PBEsol+D3(BJ) predicts that the (0001) surface of rhombohedral LaOF [R-3m] (6.7 Å film) has an ionization potential of 5.61 eV. WC gives MgSn$_{3}$Se$_{4}$ [Pm-3m] a bulk modulus of 57 GPa. GGA-PBEsol gives ordered Si$_{0.5}$Sn$_{0.5}$ [P3m1] a lattice constant a of 4.200 Å and a lattice constant c of 21.02 Å. PBE+U predicts that TiVWNbO$_{8}$ [Pmmm] (remark: doubtful: it includes the strain energy of another functional's geometry) has an energy of mixing from TiW2NbO8 and TiV2NbO8 in the Pmmm structure of -39.98 meV/atom.